First-principles data

Within BEEF-vdW, Zn-site Au (Au<sub>Zn</sub>) in CaZnAl in C2/m (1 out of 12) (remark: doubtful: it includes the strain energy of another functional's geometry) is found to have a substitutional energy of -0.88 eV.

Within vdW-DF3-opt1, In-site Hf (Hf<sub>In</sub>) in indium arsenide (1 out of 27) (remark: doubtful) is found to have a substitutional energy of 0.06 eV.